Simulation summary

According to PBEsol+D3, Rb2SCl4IBr (I4) (on the lattice of K2SCl4IBr) has a calculated VBM–CBM gap of 1.0 eV.